Calculated properties

HSE06 on r2SCAN+rVV10 geometries gives Cd-substituted ZnO in the rocksalt structure (Cd cation-site fraction 41.7%) (unstressed, disorder represented by a single Zn28Cd20O48 quasirandom cell) (remark: the same calculation in r2SCAN+rVV10 missed its lab check) an energy referenced to the wurtzite polymorph of 190.0 meV per formula unit.
HSE06 on r2SCAN+rVV10 geometries predicts that nonpolar layered hexagonal AlN in which the layers are held flat and scandium substitutes for 16.7% of the cations by filling neighboring basal layers in sequence (Al40Sc8N48 cell at its equilibrium lattice parameters) (remark: not checked against measurements) has an energy referenced to the wurtzite polymorph of 141.1 meV per formula unit.
HSE06 on r2SCAN+rVV10 geometries gives layered hexagonal (held flat) Al0.67Sc0.33N with In on 12.5% of the cation sites (stress-free, one quasi-random Al26Sc16In6N48 cell) (remark: not checked against measurements) an energy referenced to the wurtzite polymorph of 111.6 meV per formula unit.
HSE06 on r2SCAN+rVV10 geometries gives sphalerite-structure ZnO:Mg (50 at.% of cations) (unstressed, disorder represented by a single Zn24Mg24O48 quasirandom cell) (remark: not checked against measurements) an energy referenced to the wurtzite polymorph of 33.8 meV per formula unit.
r2SCAN+rVV10 predicts that Dy-substituted AlN in the rocksalt structure (Dy cation-site fraction 8.33%) (unstressed, disorder represented by a single Al44Dy4N48 quasirandom cell) (remark: this method missed its lab check) has an energy referenced to the wurtzite polymorph of 353.8 meV per formula unit.
GGA-PBEsol predicts that sphalerite-structure AlN:Dy (4.17 at.% of cations) (unstressed, disorder represented by a single Al46Dy2N48 quasirandom cell) (remark: not checked against measurements) has an energy referenced to the wurtzite polymorph of 50.9 meV per formula unit.
HSE06 on r2SCAN+rVV10 geometries predicts that rock salt AlN with Zn on 16.7% of the cation sites and V on 8.33% of the cation sites (stress-free, one quasi-random Al36Zn8V4N48 cell) (remark: the same calculation in r2SCAN+rVV10 missed its lab check) has an energy referenced to the wurtzite polymorph of 366.1 meV per formula unit.
r2SCAN+rVV10 predicts that rock salt Al0.75Sc0.25N with Si on 12.5% of the cation sites and compensating vacancies on 4.17% of the cation sites (stress-free, one quasi-random Al28Sc12Si6N48 cell) (remark: this method missed its lab check) has an energy referenced to the wurtzite polymorph of 197.6 meV per formula unit.